Calculated properties

Q: What does HSE give for BiMnO(AsO4) (P-1, No. 2)?
A: The computed band gap is 3.71 eV.

Q: What does r²SCAN give for CaGaSn (P63/mmc)?
A: The density is 4.95 g/cm³, the energy above competing phases is -21 meV/atom, the cohesive energy is 3.32 eV/atom and the states at Fermi level is 0.10 per eV per atom.

Task: estimate the QSGW with the vertex result for Ca2Sn2O5Cl2 (I4/mmm, No. 139).
Answer: band gap by QSGW with the vertex 5.17 eV and least direct gap by QSGW with the vertex 5.73 eV

Q: What does r²SCAN give for Hf2TaC2 (C2/c, No. 15)?
A: The volume is 14.3 Å³/atom.

Task: estimate the r²SCAN result for a neutral Li monovacancy (V_Li) in Li2Ag5Cd (Pbam, No. 55) (Li-rich limit).
Answer: formation energy 1.24 eV

Task: estimate the r²SCAN result for Zr6Cu7Zn16 (Fm-3m, No. 225).
Answer: formation energy -0.28 eV/atom

Task: estimate the r²SCAN result for Hf3TiSn4O12 (Pm, No. 6).
Answer: depth of the self-trapped electron's level 1.54 eV, electron self-trapping energy 0.73 eV and self-trapping energy of an electron on a metal or metalloid 0.73 eV

Q: What does r2SCAN+rVV10 give for a (010)-oriented surface of InRe4C14O14I3 (P-1, No. 2)?
A: The surface energy is 0.06 J/m2.